First-principles data

## Ta2Nb3CN4 [Cm]
DFT-PBEsol results
unit cell dimension a: 7.652 angstrom
length of lattice vector b: 2.949 angstrom
lattice parameter c: 9.976 angstrom
calculated density: 10.96 g/cm³
average nearest-neighbor distance: 2.201 angstrom
lattice angle β of the conventional cell: 107.4 degrees

## Mo2ReS5Se, freestanding sheet
DFT-PBE results
unit cell dimension a: 3.287 angstrom
length of lattice vector b: 16.70 angstrom
average nearest-neighbor distance: 2.411 angstrom
thickness t measured between outermost atomic centres: 3.249 angstrom
shortest Se–neighbor distance in the first coordination shell: 2.546 angstrom
longest Se bond length in the first coordination shell: 2.549 angstrom

## Sc5Ge3 [P63/mcm]
DFT-PBE results
unit cell dimension a: 7.971 angstrom
lattice parameter c: 5.904 angstrom
calculated density: 4.526 g/cm³
average nearest-neighbor distance: 2.771 angstrom
experimental value: a = 7.94, c = 5.88 Å (hexagonal)

## LuAlO3 [P63/mmc]
DFT-r2SCAN results
unit cell dimension a: 3.376 angstrom
lattice parameter c: 11.49 angstrom
calculated density: 7.319 g/cm³
average nearest-neighbor distance: 1.925 angstrom
shortest Al–neighbor distance in the first coordination shell: 1.820 angstrom
longest Al bond length in the first coordination shell: 1.949 angstrom
experimental value: a = 3.614, c = 10.5 Å; LuAlO3 (perovskite, Pnma): density 8.34 g/cm³ (single crystal)